Simulation summary

CCSD(T)//ωB97X-D3(BJ) predicts that the gas-phase dissociative ionization e⁻ + EtPO3H2 → CH3CHP(O)(OH)2⁺ (rearranged) + H + 2 e⁻ (parent molecule: ethylphosphonic acid) (remark: not checked against measurements) has an E$_{th}$ (thermochemical, 0 K) of 10.57 eV.
ωB97M-V//ωB97X-D3(BJ) gives the gas-phase DEA reaction SbOF$_{3}$ + e⁻ → SbOF$_{2}$⁻ + F (remark: not checked against measurements) an E$_{th}$ (thermochemical, 0 K) of -0.27 eV.
r2SCAN-D4//ωB97X-D3(BJ) gives dissociative ionization of gaseous ZnClI into ZnCl + I⁺ + 2 e⁻ by electron impact (remark: not checked against measurements) an E$_{th}$ (thermochemical, 0 K) of 13.62 eV.
PBE0-D3(BJ)//ωB97X-D3(BJ) gives the gas-phase dissociative electron attachment e⁻ + Hacnac → CH3NHC(CH2)CHC(O)CH3 + H⁻ (parent molecule: 4-methylamino-3-penten-2-one) (remark: not checked against measurements) an E$_{th}$ (thermochemical, 0 K) of 3.15 eV.
PBE0-D3(BJ)//ωB97X-D3(BJ) gives the gas-phase dissociative ionization e⁻ + V(vinyl)Cl3 → V(vinyl)Cl2 + Cl⁺ + 2 e⁻ (remark: not checked against measurements) an E$_{th}$ (thermochemical, 0 K) of 16.19 eV.
B2GP-PLYP-D3(BJ)//ωB97X-D3(BJ) gives the gas-phase dissociative ionization e⁻ + HNMe2 → NMe2⁺ + H + 2 e⁻ (parent molecule: dimethylamine) (remark: this method's mean absolute error is over its lab check's limit; a ground state's spin is unsure; the ion is taken intact, though it has a lower isomer) an E$_{th}$ (thermochemical, 0 K) of 12.68 eV.
CCSD(T)//ωB97X-D3(BJ) predicts that dissociative ionization of gaseous H$_{2}$NO into NH$_{2}$ + O⁺ + 2 e⁻ by electron impact (remark: not checked against measurements) has an E$_{th}$ (thermochemical, 0 K) of 17.20 eV.
PBE0-D3(BJ)//ωB97X-D3(BJ) gives the electron-induced dipolar dissociation of gaseous NbO(OH)2 into O⁻ and Nb(OH)2⁺ (remark: not checked against measurements) an E$_{th}$ (thermochemical, 0 K) of 12.80 eV.
PBE0-D3(BJ)//ωB97X-D3(BJ) predicts that the gas-phase dissociative electron attachment e⁻ + Zn(NHMe)2 → Zn(NHMe)⁻ + NHMe (remark: not checked against measurements) has an E$_{th}$ (thermochemical, 0 K) of 1.92 eV.
CCSD(T)//ωB97X-D3(BJ) gives dissociative ionization of gaseous SiFI$_{2}$ into SiFI + I⁺ + 2 e⁻ by electron impact (remark: not checked against measurements) an E$_{th}$ (thermochemical, 0 K) of 11.57 eV.
r2SCAN-D4//ωB97X-D3(BJ) predicts that the gas-phase dissociative ionization e⁻ + In(CH2tBu)Cl2 → In(CH2tBu)Cl⁺ + Cl + 2 e⁻ (remark: not checked against measurements) has an E$_{th}$ (thermochemical, 0 K) of 10.48 eV.
r2SCAN-D4//ωB97X-D3(BJ) predicts that the gas-phase dissociative ionization e⁻ + SnF(dmamp) → Sn(dmamp)⁺ + F + 2 e⁻ (dmamp: 1-dimethylamino-2-methyl-2-propoxo) (remark: not checked against measurements) has an E$_{th}$ (thermochemical, 0 K) of 10.88 eV.
ωB97M-V//ωB97X-D3(BJ) predicts that the gas-phase dissociative electron attachment e⁻ + Mo(O)MeCl → MoOCl⁻ + CH3 (remark: not checked against measurements; a ground state's spin is unsure) has an E$_{th}$ (thermochemical, 0 K) of 1.29 eV.
PBE0-D3(BJ)//ωB97X-D3(BJ) predicts that the gas-phase dissociative ionization e⁻ + SiMe2(OSiMe3) → SiMe2⁺ + OSiMe3 + 2 e⁻ (remark: not checked against measurements) has an E$_{th}$ (thermochemical, 0 K) of 12.15 eV.
CCSD(T)//ωB97X-D3(BJ) gives electron-impact ion-pair formation from gas-phase SiH$_{2}$(NH$_{2}$)$_{2}$ yielding SiH$_{2}$(NH$_{2}$)⁺ and NH$_{2}$⁻ (remark: not checked against measurements) an E$_{th}$ (thermochemical, 0 K) of 10.50 eV.
PBE0-D3(BJ)//ωB97X-D3(BJ) gives the gas-phase ion-pair formation e⁻ + SiH(OMe)2 → SiH(OMe)⁻ + OCH3⁺ (rearranged) + e⁻ (remark: not checked against measurements) an E$_{th}$ (thermochemical, 0 K) of 10.15 eV.